{"formula": "Zr4Sc2O8Se2S", "sg": "P-3m1", "case": "scheme: MBD-FI, parts: layers", "xc": "HSE06+TS (on r2SCAN+rVV10's structures)", "E_exf (HSE06+TS) [meV/Å^2]": 39.3}
{"formula": "Sn2ZrO4", "sg": "I4/mmm", "case": "scheme: MBD-FI, parts: layers", "xc": "HSE06+TS (on r2SCAN+rVV10's structures)", "E_exf (HSE06+TS) [meV/Å^2]": 49.2}
{"formula": "barium hexafluoroantimonate", "sg": "P-1", "case": "scheme: MBD-FI, parts: layers", "xc": "HSE06+TS (on r2SCAN+rVV10's structures)", "E_exf (HSE06+TS) [meV/Å^2]": 12.9}